DFT (r2SCAN) run on Ga₂CaSr (Amm2), (010) slab, 6.2 Å thick film finished: vacuum work function = 2.86 eV
DFT (LDA) run on Li₄SSe (P4/mmm), (101) slab, 16.7 Å thick film (remark: doubtful: it includes the strain energy of another functional's geometry) finished: surface energy σ = 0.41 J m-2
HSE06+D3 run on Ga₂In₂S₃Se (Cm), two-dimensional structure, 2-layer-thick film finished: average nearest-neighbor distance = 2.387 Å, out-of-plane distance between the outermost atoms = 13.27 Å, mean layer spacing = 8.258 Å
HSE12s run on V₂Nb (P6₃/mmc), (101̄0) slab, 13.1 Å thick film finished: D(E) averaged from about 0.2 eV below to about 0.2 eV above EF = 0.668 states/eV per atom
r2SCAN+rVV10 run on Pd₁₃Te₃ (Fd3̄m), Cu_Pd defect (next to 1 Te), sublattice concentration 1/26 finished: energy of substitution = 0.34 eV
DFT (r2SCAN) run on CrHfP (P6̄2m) finished: D(E) averaged from about 0.4 eV below to about 0.4 eV above EF = 0.638 states/eV per atom
WC run on MoWSi₃C₅ (R3m), Ge_C defect (next to 1 Mo and 3 Si), sublattice concentration 1/20 (remark: doubtful: the average over energy may be far from the value at the Fermi level itself, and can even change the other way) finished: D(E) averaged from about 0.4 eV below to about 0.4 eV above EF = 0.382 states/eV per atom
MACE-MPA-0 (machine-learned potential) run on Mg3PtPd2 (P4/mmm) (remark: doubtful: it relaxed to a cell whose proportions differ from the given one's by over 8%) finished: formation energy from the elements = -0.78 eV atom⁻¹
hybrid DFT (HSE06) run on TaGa₂SbO₈ (Cmmm), Va_O⁰ defect (next to 1 Ga, 1 Sb and 1 Ta), 24 atoms per supercell, pure elements as reference (remark: doubtful: it includes the strain energy of another functional's geometry) finished: formation energy E_f = 3.62 eV
r2SCAN+rVV10 run on NiNbSi (Imma), Va_Ni⁰ defect, cell size N_atoms = 36 finished: D(E) averaged from about 0.4 eV below to about 0.4 eV above EF = 0.638 states/eV per atom
GAM run on Co₂TiSe₃ (P2₁/m), two-dimensional structure, 1L finished: DOS spin polarization near EF = -82.44 %, max. atomic spin moment ms = 1.767 Bohr magnetons
PET-MAD-S 1.6 (machine-learned potential) run on VPbO₃Cl (Pnma) finished: atomic volume = 16.1 Å^3/atom